r2SCAN+rVV10 gives the reaction Si-N + H2 → Si-H + H-N of one molecule with one Si-N bond in amorphous phase of Si2N2O (at one 1.88 Å bond picked for a low transition state and for a low product, with the attacked Si bonded to 4 N, and the leaving N to 3 Si at angles of 89° and 156° to the bond, in the product) (remark: a learned potential made the glass) a distance from the attacked Si to the leaving N of 2.92 Å, a distance from the attacked Si to the molecule's attacking H of 1.47 Å, a distance from the molecule's attacking H to the transferred H of 1.43 Å and a distance from the leaving N to the transferred H of 1.03 Å.
r2SCAN+rVV10 predicts that the reaction Si-N + HF → Si-F + H-N of one molecule with one Si-N bond in hydrogenated a-SiCN containing 39 atom % H (Si36N22C28H54 supercell) (at one 1.73 Å bond picked as typical, with the attacked Si bonded to 1 H and 3 N, and the leaving N to 3 Si at angles of 100° and 131° to the bond, in the product) (remark: the glass is a bond-switching model; the attacked bond doesn't fully break) has a distance from the attacked Si to the leaving N of 1.97 Å, a distance from the attacked Si to the molecule's F of 1.68 Å, a distance from the molecule's F to the transferred H of 3.22 Å and a distance from the leaving N to the transferred H of 1.03 Å.